DFT-r2SCAN gives ScRbO2 (space group I-42d, no. 122) (at 3 GPa) a ΔH relative to P63/mmc of 101.0 meV atom⁻¹.